DFT results

Ga3AlN3P (space group No. 156)
functional: PET-MAD-S 1.6 (machine-learned potential)
softest optical mode frequency at q = 0 (negative if unstable): 49.72 1/cm